According to HSE06 hybrid DFT, V_Al near the interface of coherently strained Al0.25Ga0.75N on GaN(0001) (in Al0.25Ga0.75N, 3.5 Å from interface 2 (GaN (000-1), N face, against Al0.25Ga0.75N), 4 N neighbours) (remark: one site in one model; this method missed its lab check) has a vertical charge transition level above the GaN VBM (charge 0 → -1) of 1.96 eV, a Franck-Condon relaxation energy in charge state -1 after the vertical transition from 0 of 0.59 eV, a vertical charge transition level above the GaN VBM (charge -1 → 0) of 0.86 eV, a Franck-Condon relaxation energy in charge state 0 after the vertical transition from -1 of 0.52 eV and a ΔQ (0/-1) of 2.1 amu^½ Å. According to HSE06 hybrid DFT, N on O's site near the interface of SiO2 on the polar faces of GaN (2.3 Å into the amorphous SiO2 from interface 1, the Ga face, (0001), of GaN against SiO2, at a site bonded to 2 Si) (remark: one site in one model; this method missed its lab check; includes rebonding) has a vertical charge transition level above the GaN VBM (charge 0 → -1) of 3.45 eV, a Franck-Condon relaxation energy in charge state -1 after the vertical transition from 0 of 1.51 eV, a vertical charge transition level above the GaN VBM (charge -1 → 0) of 0.21 eV, a Franck-Condon relaxation energy in charge state 0 after the vertical transition from -1 of 1.74 eV and a ΔQ (0/-1) of 10.3 amu^½ Å.